Simulation summary

Q: What does PET-MAD-S 1.6 (machine-learned potential) give for Sb-site Si in ZrRuSb (F4̄3m) (substitution level 1/8)?
A: The substitutional energy is 0.97 eV.

Task: estimate the SG4 result for Sn-site Hf in stannite Cu₂ZnSnSe₄ (substitution level 1/5).
Answer: substitutional energy -1.55 eV

Task: estimate the BLYP result for Au substituting for Si in Si2N2O (Cmc21) (1 in 16) (remark: doubtful: it includes the strain energy of another functional's geometry).
Answer: substitutional energy 9.92 eV

Task: estimate the PET-OMat-S (machine-learned potential) result for Ga-site Sn (site 2 of 2) in Ga₂AlB₂P₅ (Cm) (substitution level 1/10).
Answer: substitutional energy 1.34 eV

Q: What does r²SCAN+D3(BJ) give for Mg substituting for In in InAt3 (C2/m) (1 in 8)?
A: The substitutional energy is -0.49 eV.

Task: estimate the DFT-r2SCAN result for O-site N in CaBiO₂I (Cmcm) (substitution level 1/12).
Answer: substitutional energy 5.17 eV

Q: What does DFT (LDA) give for Ge-site Sb (site 1 of 4) in Ge₄Si₅C₃ (P3m1) (substitution level 1/12)?
A: The substitutional energy is 1.02 eV.

Task: estimate the DFT-HSE06 result for Sc-site Hf (next to 6 Cl) in Sc₇BCl₁₂ (R3̄) (substitution level 1/14) (remark: doubtful: it includes the strain energy of another functional's geometry).
Answer: substitutional energy 1.95 eV

Q: What does DFT-HSE06 give for Co-site Ga in C15 NbCo₂ (substitution level 1/16)?
A: The substitutional energy is -1.87 eV.

Q: What does AM05 give for Li substituting for Pd in Y3Pd2Zn (P4/mmm) (1 in 8) (remark: doubtful: it includes the strain energy of another functional's geometry)?
A: The substitutional energy is 1.67 eV.

Task: estimate the DFT-r2SCAN result for Te-site P in zinc blende HgTe (substitution level 1/16).
Answer: substitutional energy 1.04 eV

Q: What does r²SCAN+SOC give for Ga-site Hg (site 2 of 2) in MgZrGa₆ (P4/mmm) (substitution level 1/24)?
A: The substitutional energy is 0.31 eV.